Compound	Symmetry	Case	Method	Energy relative to the unstrained cell [meV/atom]	Mean in-plane stress, positive in tension [GPa]
ordered Ge₀.₅Si₂.₅N₄	I-4	+0.75% biaxial strain in the (100) plane	DFT (PBE)	1.170	2.611